First-principles data

1. Hf7Ti5N16 [Pm, #6]: HSE06 (remark: doubtful: the cell and its end members may not have kept one structure) energy of mixing from Hf3N4 and Ti3N4 in the Pnma structure 31.25 meV/atom